First-principles data

CoIrRu2 (space group P-6m2, No. 187); GGA-PBEsol; bulk modulus: 328 GPa
IrLa3Pd2Sn3(10-10) surface (space group P-62m, No. 189), 6.5 Å film; r²SCAN; mean distance to the nearest neighbour: 2.848 Å; distance between the film's outermost nuclei: 5.150 Å; shortest distance between two atoms: 2.727 Å